Calculated properties

monoclinic gallium oxide, osmium substitutional on gallium, charge +1, spin 1, on the Ga site with 6 O at a mean 2.00 Å, about Cs symmetry, nucleus: Ga with 6 O at 1.91 to 2.16 Å, 3.14 Å from the atom with the most spin, mean of 2 alike; PBEsol on HSE06 geometries (remark: the isotropic part lacks core polarization); ⁶⁹Ga isotropic hyperfine coupling 62.8 MHz; dipolar hyperfine coupling T(⁶⁹Ga) (A∥ = A_iso + 2T) 1.66 MHz
hexagonal gallium nitride, lithium substitutional on gallium paired with a sulfur substitutional on nitrogen, charge 0, spin 1/2, about Cs symmetry, nucleus: Ga with 4 N at 1.92 to 1.97 Å, 1.97 Å from the atom with the most spin; DD-PBE0 on HSE06 geometries (remark: the isotropic part lacks core polarization); ⁶⁹Ga isotropic hyperfine coupling -92.0 MHz; dipolar hyperfine coupling T(⁶⁹Ga) (A∥ = A_iso + 2T) 3.22 MHz